Computed values

Formula  System  Theory  Remark  Result
the reaction Ti(N(CH3)2)2Cl2* → Ti(N(CH3)2)2Cl* + Cl* on Al-terminated Al3Ti(110) precovered with 2.9 N(CH3)2 per nm²  1.4 nm² cell  harmonic transition-state theory on rev-vdW-DF2  this method missed its lab check on clean surfaces' barriers; the layer rearranges into a higher form than its reference, and a lower one may exist; the barrier may be too high, as the path starts above the reactants' lowest state; the program warned about an electronic state; may be too fast, as any rise to the separated fragments isn't counted  200 °C forward rate constant, log10(k/s⁻¹) 5.2; 300 °C forward rate constant, log10(k/s⁻¹) 6.4; 400 °C forward rate constant, log10(k/s⁻¹) 7.2
the reaction AlH(CH3)2* → AlH(CH3)* + CH3* on Al/Rh-terminated RhAl(110) precovered with 15.8 Rh per nm²  1.01 nm² cell  harmonic transition-state theory on rev-vdW-DF2  this method missed its lab check on clean surfaces' barriers; a bond is so stretched that an adsorbate may be little more than its pieces; a pose with a barely broken bond is lower; an adsorbed state may be short-lived; it may split as it lands; the barrier may be far too high, as the top wasn't joined to the reactant; no saddle, as the path falls straight to the products  200 °C forward rate constant, log10(k/s⁻¹) 9.2; 300 °C forward rate constant, log10(k/s⁻¹) 9.6; 400 °C forward rate constant, log10(k/s⁻¹) 10.0
the reaction (CH3)3CNH2* → CH3C(CH2)(CH3)NH2* + H* on Mo(110) precovered with 5.3 Br per nm²  1.12 nm² cell  harmonic transition-state theory on r2SCAN+rVV10//rev-vdW-DF2  the same calculation in rev-vdW-DF2 missed its lab check on clean surfaces' barriers; the layer rearranges into a higher form than its reference, and a lower one may exist; may be too fast, as any rise to the separated fragments isn't counted  200 °C forward rate constant, log10(k/s⁻¹) 5.4; 300 °C forward rate constant, log10(k/s⁻¹) 6.6; 400 °C forward rate constant, log10(k/s⁻¹) 7.5
the reaction CH3C(CH2)OH* → CH3C(CH)OH* + H* on Al/Cu-terminated η2-CuAl(001) (axes b < c < a)  -  harmonic transition-state theory on optB88-vdW//rev-vdW-DF2  the same calculation in rev-vdW-DF2 missed its lab check on barriers  200 °C forward rate constant, log10(k/s⁻¹) -1.4; 300 °C forward rate constant, log10(k/s⁻¹) 1.3; 400 °C forward rate constant, log10(k/s⁻¹) 3.2; log10(k_rev/s⁻¹) at 300 °C, per site at unit coverages 4.4; log10 of the reaction probability per incident gas molecule at 300 °C -0.8
dissociation of adsorbed Co(CH2CHCH2) into Co* and CH2CHCH2* on Co/Si-terminated CoSi2(110)  -  harmonic transition-state theory on RPBE//rev-vdW-DF2  -  200 °C forward rate constant, log10(k/s⁻¹) 8.4; 300 °C forward rate constant, log10(k/s⁻¹) 9.2; 400 °C forward rate constant, log10(k/s⁻¹) 9.8; log10(k_rev/s⁻¹) at 300 °C, per site at unit coverages 5.4
reaction Ni(tmeda)Cl2* → NiCl2* + tmeda* on Ni/Si-terminated NiSi(111) precovered with 2.6 N(CH3)2 per nm²  1.54 nm² cell, tmeda: tetramethylethylenediamine  harmonic transition-state theory on RPBE//rev-vdW-DF2  an adsorbed state may be short-lived; the path may rise further; only an estimate, as no saddle converged; may be too fast, as any rise to the separated fragments isn't counted; may be bound too weakly, as this method favours another spin; the reactant is unbound in this method, so this means little  200 °C forward rate constant, log10(k/s⁻¹) 3.1; 300 °C forward rate constant, log10(k/s⁻¹) 4.7; 400 °C forward rate constant, log10(k/s⁻¹) 5.8
fluorine transfer from adsorbed SiF3 to the Si-terminated HfSi(210) surface (b < c < a setting) to form adsorbed SiF2  -  harmonic transition-state theory on r2SCAN+rVV10//rev-vdW-DF2  the same calculation in rev-vdW-DF2 missed its lab check on barriers  200 °C forward rate constant, log10(k/s⁻¹) 9.1; 300 °C forward rate constant, log10(k/s⁻¹) 9.8; 400 °C forward rate constant, log10(k/s⁻¹) 10.3; log10(k_rev/s⁻¹) at 300 °C, per site at unit coverages 10.0
the reaction MoI* → Mo* + I* on Si-terminated Mo5Si3(110)  -  harmonic transition-state theory on rev-vdW-DF2  this method missed its lab check on barriers  200 °C forward rate constant, log10(k/s⁻¹) -0.4; 300 °C forward rate constant, log10(k/s⁻¹) 1.9; 400 °C forward rate constant, log10(k/s⁻¹) 3.5; log10(k_rev/s⁻¹) at 300 °C, per site at unit coverages 7.1
the reaction AlH3(N(CH3)3)* → AlH2(N(CH3)3)* + H* on Ru(0001) precovered with 3.1 Me-amd per nm²  1.59 nm² cell, Me-amd: N,N'-dimethylacetamidinate  harmonic transition-state theory on optB88-vdW//rev-vdW-DF2  the same calculation in rev-vdW-DF2 missed its lab check on clean surfaces' barriers; may be too fast, as any rise to the separated fragments isn't counted  200 °C forward rate constant, log10(k/s⁻¹) 11.9; 300 °C forward rate constant, log10(k/s⁻¹) 12.2; 400 °C forward rate constant, log10(k/s⁻¹) 12.4; log₁₀ of the reaction probability per gas-surface collision at 300 °C, without blocking by the layer 0.0
Me-amd loss from adsorbed Al(Me-amd)(CH3)2 on Al-terminated Ni2Al3(10-11), giving adsorbed Al(CH3)2 and adsorbed Me-amd  Me-amd: N,N'-dimethylacetamidinate  harmonic transition-state theory on RPBE//rev-vdW-DF2  -  200 °C forward rate constant, log10(k/s⁻¹) 10.3; 300 °C forward rate constant, log10(k/s⁻¹) 10.9; 400 °C forward rate constant, log10(k/s⁻¹) 11.3; log10(k_rev/s⁻¹) at 300 °C, per site at unit coverages 4.3; log10 of the reaction probability per incident gas molecule at 300 °C -6.4
the reaction AlH3(N(CH3)3)* → AlH2(N(CH3)3)* + H* on Al-terminated Al3Ta(110) precovered with 3.6 N(CH3)2 per nm²  1.4 nm² cell  harmonic transition-state theory on RPBE//rev-vdW-DF2  an adsorbed state may be short-lived; the layer rearranges into a higher form than its reference, and a lower one may exist; only an estimate, as no saddle converged; may be too fast, as any rise to the separated fragments isn't counted; the reactant is unbound in this method, so this means little  200 °C forward rate constant, log10(k/s⁻¹) 4.0; 300 °C forward rate constant, log10(k/s⁻¹) 5.0; 400 °C forward rate constant, log10(k/s⁻¹) 5.6
the reaction hfac* → CF3CCHC(CF3)O* + O* on Al/Cu-terminated θ-CuAl2(101)  hfac: hexafluoroacetylacetonate  harmonic transition-state theory on rev-vdW-DF2  this method missed its lab check on barriers; the surface itself rearranges; further bonds break past the saddle  200 °C forward rate constant, log10(k/s⁻¹) 9.0; 300 °C forward rate constant, log10(k/s⁻¹) 9.7; 400 °C forward rate constant, log10(k/s⁻¹) 10.2
reaction Al(CH3CH(CH2)CH3)(CH3)* → Al(CH3CH(CH2)CH3)* + CH3* on Al-terminated D023-ZrAl3(110)  -  harmonic transition-state theory on rev-vdW-DF2  this method missed its lab check on barriers; no saddle, as the path falls straight to the products  200 °C forward rate constant, log10(k/s⁻¹) 12.6; 300 °C forward rate constant, log10(k/s⁻¹) 12.5; 400 °C forward rate constant, log10(k/s⁻¹) 12.5; log10(k_rev/s⁻¹) at 300 °C, per site at unit coverages 11.1
reaction Ti(CH3)Cp2* → TiCp2* + CH3* on Si-terminated TiSi(210) (axes b < c < a)  -  harmonic transition-state theory on r2SCAN+rVV10//rev-vdW-DF2  the same calculation in rev-vdW-DF2 missed its lab check on barriers; the surface itself rearranges; only an estimate, as no saddle converged  200 °C forward rate constant, log10(k/s⁻¹) 3.7; 300 °C forward rate constant, log10(k/s⁻¹) 5.3; 400 °C forward rate constant, log10(k/s⁻¹) 6.4; log10(k_rev/s⁻¹) at 300 °C, per site at unit coverages 5.4
dissociation step *CH3N(CH3)NH → *N(CH3)2 + *NH on the (100) facet of HfN terminated by both Hf and N  -  harmonic transition-state theory on RPBE//rev-vdW-DF2  -  200 °C forward rate constant, log10(k/s⁻¹) 6.6; 300 °C forward rate constant, log10(k/s⁻¹) 7.8; 400 °C forward rate constant, log10(k/s⁻¹) 8.7; log10(k_rev/s⁻¹) at 300 °C, per site at unit coverages -8.1
the reaction Si3H8* → SiH3SiH2* + SiH3* on Si-terminated PtSi(011) (axes b < a < c) precovered with 5.1 F per nm²  1.58 nm² cell  harmonic transition-state theory on rev-vdW-DF2  this method missed its lab check on clean surfaces' barriers; it may split as it lands; the barrier may be too high, as the path starts above the reactants' lowest state; the surface itself rearranges; the layer rearranges into a higher form than its reference, and a lower one may exist  200 °C forward rate constant, log10(k/s⁻¹) -23.2; 300 °C forward rate constant, log10(k/s⁻¹) -16.8; 400 °C forward rate constant, log10(k/s⁻¹) -12.3